Computed values

PBEsol on r2SCAN+rVV10 geometries predicts that perovskite BaZrO3 ((110) film at -2% biaxial strain, space group Imma, pseudocubic axes a ≤ b) (remark: not checked against measurements) has a mean Born effective charge Z*aa of Ba of 2.76 e, a mean Born charge of barium in the b direction of 2.76 e, a mean Born effective charge Z*cc of Ba of 2.71 e, a mean Born effective charge Z*aa of Zr of 6.06 e, a mean Born charge of zirconium in the b direction of 6.06 e and a mean Born effective charge Z*cc of Zr of 6.19 e.
PBEsol on r2SCAN+rVV10 geometries predicts that Ba₂ZrO₄ (Ruddlesden-Popper) ((001)-oriented film under -2% biaxial strain, space group I4/mmm, axes of the ideal Ruddlesden-Popper cell with a ≤ b) (remark: not checked against measurements) has a mean Born effective charge Z*aa of Ba of 2.59 e, a mean Born charge of barium in the b direction of 2.59 e, a mean Born effective charge Z*cc of Ba of 2.95 e, a mean Born effective charge Z*aa of Zr of 6.08 e, a mean Born charge of zirconium in the b direction of 6.08 e and a mean Born effective charge Z*cc of Zr of 4.97 e.
PBEsol on r2SCAN+rVV10 geometries gives perovskite BaTiO₃ with 2 Ti replaced by Hf in a supercell of 8 formula units (a single stress-free quasirandom cell with Cm symmetry, pseudocubic lattice constants a ≤ b ≤ c) (remark: not checked against measurements) a mean Born effective charge Z*aa of Ba of 2.77 e, a mean Born charge of barium in the b direction of 2.77 e, a mean Born effective charge Z*cc of Ba of 2.83 e, a mean Born effective charge Z*aa of Hf of 6.60 e, a mean Born charge of hafnium in the b direction of 6.60 e and a mean Born effective charge Z*cc of Hf of 5.97 e.
PBEsol on r2SCAN+rVV10 geometries predicts that the perovskite phase of BaTiO₃ ((001) thin film with in-plane lattice fixed to that of SrVO₃, P4mm structure, pseudocubic frame with a ≤ b) (remark: not checked against measurements) has a mean Born effective charge Z*aa of Ba of 2.76 e, a mean Born charge of barium in the b direction of 2.76 e, a mean Born effective charge Z*cc of Ba of 2.98 e, a mean Born effective charge Z*aa of Ti of 6.77 e, a mean Born charge of titanium in the b direction of 6.77 e and a mean Born effective charge Z*cc of Ti of 4.24 e.
PBEsol on r2SCAN+rVV10 geometries gives perovskite BaTiO3 with 7 Hf for Ti in 8 formula units (one quasi-random cell, stress-free, space group Pm-3m, pseudocubic axes a ≤ b ≤ c) (remark: not checked against measurements) a mean Born effective charge Z*aa of Ba of 2.76 e, a mean Born charge of barium in the b direction of 2.76 e, a mean Born effective charge Z*cc of Ba of 2.76 e, a mean Born effective charge Z*aa of Hf of 6.00 e, a mean Born charge of hafnium in the b direction of 6.00 e and a mean Born effective charge Z*cc of Hf of 6.00 e.
PBEsol on r2SCAN+rVV10 geometries predicts that perovskite SrTiO3 with 3 Ba for Sr in 4 formula units (lowest arrangement found, (001) film clamped to the lattice of SrRuO3, space group P4mm, pseudocubic axes a ≤ b) (remark: not checked against measurements; for one orientation of the dopants) has a mean Born effective charge Z*aa of Ba of 2.76 e, a mean Born charge of barium in the b direction of 2.76 e, a mean Born effective charge Z*cc of Ba of 2.86 e, a mean Born effective charge Z*aa of Sr of 2.57 e, a mean Born charge of strontium in the b direction of 2.57 e and a mean Born effective charge Z*cc of Sr of 2.67 e.
PBEsol on r2SCAN+rVV10 geometries gives perovskite SrTiO₃ with 1 Sr replaced by Ba in a supercell of 4 formula units ((001) film clamped to the lattice of SrMoO3, space group Pmm2, pseudocubic axes a ≤ b) (remark: not checked against measurements; for one orientation of the dopants) a mean Born effective charge Z*aa of Ba of 2.77 e, a mean Born charge of barium in the b direction of 2.77 e, a mean Born effective charge Z*cc of Ba of 2.71 e, a mean Born effective charge Z*aa of Sr of 2.59 e, a mean Born charge of strontium in the b direction of 2.59 e and a mean Born effective charge Z*cc of Sr of 2.56 e.
PBEsol on r2SCAN+rVV10 geometries gives the perovskite phase of BaTiO₃ (film orientation: (001), biaxial strain: 0%, SG: R3m, axes: pseudocubic, a ≤ b) (remark: not checked against measurements) a mean Born effective charge Z*aa of Ba of 2.79 e, a mean Born charge of barium in the b direction of 2.79 e, a mean Born effective charge Z*cc of Ba of 2.80 e, a mean Born effective charge Z*aa of Ti of 6.20 e, a mean Born charge of titanium in the b direction of 6.20 e and a mean Born effective charge Z*cc of Ti of 6.20 e.
PBEsol on r2SCAN+rVV10 geometries predicts that perovskite BaTiO3 with 1 Si for Ti in 8 formula units (stress-free, space group Cm, pseudocubic axes a ≤ b ≤ c) (remark: not checked against measurements; functionals give different space groups) has a mean Born effective charge Z*aa of Ba of 2.76 e, a mean Born charge of barium in the b direction of 2.76 e, a mean Born effective charge Z*cc of Ba of 2.88 e, a mean Born effective charge Z*aa of Ti of 6.54 e, a mean Born charge of titanium in the b direction of 6.54 e and a mean Born effective charge Z*cc of Ti of 5.25 e.
PBEsol on r2SCAN+rVV10 geometries predicts that Ruddlesden-Popper Ba3Sn2O7 (stress-free, space group I4/mmm, the ideal Ruddlesden-Popper cell's axes a ≤ b) (remark: not checked against measurements) has a mean Born effective charge Z*aa of Ba of 2.66 e, a mean Born charge of barium in the b direction of 2.66 e, a mean Born effective charge Z*cc of Ba of 2.89 e, a mean Born effective charge Z*aa of Sn of 4.44 e, a mean Born charge of tin in the b direction of 4.44 e and a mean Born effective charge Z*cc of Sn of 3.92 e.
PBEsol on r2SCAN+rVV10 geometries gives Ba₃Zr₂O₇ (Ruddlesden-Popper) ((001) film at -2% biaxial strain, space group Ccce, the ideal Ruddlesden-Popper cell's axes a ≤ b) (remark: not checked against measurements) a mean Born effective charge Z*aa of Ba of 2.64 e, a mean Born charge of barium in the b direction of 2.64 e, a mean Born effective charge Z*cc of Ba of 2.91 e, a mean Born effective charge Z*aa of Zr of 6.09 e, a mean Born charge of zirconium in the b direction of 6.09 e and a mean Born effective charge Z*cc of Zr of 5.32 e.